[r²SCAN] monoclinic Ir2La3O in C2/c: λ_dip (reflectance) = 570 nm, reflectivity at the dip wavelength = 40 %